compound, symmetry, system, method, result
tetragonal CuAu2TaTe4, P-42m, -, DFT-r2SCAN, volume 29 Å^3/atom
tetragonal Ru4RhPdAg6Zn3Ge2Si, P4mm, -, DFT-PBEsol, volume 14 Å^3/atom
rhombohedral CaCu2SnGeTe4(10-17) surface, R3m, -, r2SCAN+rVV10, γ_surf 0.3 J/m²
rhombohedral NaZrSe2, R-3m, -, DFT-r2SCAN, shear modulus 33 GPa; elastic modulus (E) 83 GPa
cubic LiScIrAs, F-43m, -, DFT-r2SCAN, net magnetization 0.0 Bohr magnetons per atom
rhombohedral Ta2Fe4GaAl, R-3m, -, DFT-r2SCAN, E_f -0.2 eV/atom
monoclinic Ca4Tm9H4O8F15, P21/m, -, DFT-r2SCAN, E_f -3.8 eV/atom
gamma-LiV2O5, -, -, r2SCAN+U, largest site-resolved magnetic moment 0.63 Bohr magnetons; net magnetization 0.00 T; energetic preference for ferromagnetism over the lowest-lying alternative ordering -5 meV per magnetic atom
orthorhombic InN, Pbca, "gap: G0W0, wavelength: 193, period: 100, width: 30, height: 150", "r2SCAN with the gap of G₀W₀@r2SCAN, with independent particles", optical constant n of the film at a wavelength of 193 nm 1.99; 193 nm k value of the film 1.15
tetragonal SiS2, -, -, DFT-r2SCAN, net magnetization 0.0 Bohr magnetons per atom
Na2BaO, I4/mmm, -, "r2SCAN, harmonic", "r2SCAN-calculated lowest optical vibrational frequency at Γ (minus sign for imaginary modes) 33 cm^-1; highest zone-centre mode frequency from r²SCAN, neglecting LO–TO splitting 302 cm^-1; softest cell-doubling zone-boundary phonon in r2SCAN (imaginary frequencies given as negative) 10 cm^-1; phonon ω_min (r2SCAN, negative if imaginary, else 0) 0 cm^-1; ω_max (r2SCAN) 376 cm^-1; r²SCAN mean phonon frequency 126 cm^-1"
PrNi2AlSi2, Cmmm, -, DFT-r2SCAN, crystal density 6.22 g/cm3; DOS at the Fermi level 0.296 per eV per atom